First-principles data

Within LDA, Al$_2$Ge$_2$O$_7$ (space group C2/m) is found to have an energy of formation of -2.51 eV/atom.